First-principles data

Formula; Symmetry; Case; Method; Band gap calculated using PBE0 with 14% Hartree–Fock exchange [eV]
N3PTi; C2/c; share: 14; PBE0 with 14% exact exchange; 2.32